First-principles data

rev-vdW-DF2 gives the band of the bend of OH bonded to Al and Si (one mode per cell) at the reacting site before the step Al-O-H* + HfCl4 → Al-O-HfCl3* + HCl (earlier: AlMe3 monomer binds at O-H and loses Me as CH4, then H2O replaces the grafted group's Me with OH, releasing CH4 (twice)) on α-cristobalite SiO2(101) with 4.9 single silanols per nm² (1.6 nm² cell) (remark: such values missed their lab check in r2SCAN+rVV10) a harmonic frequency of 1142 cm-1.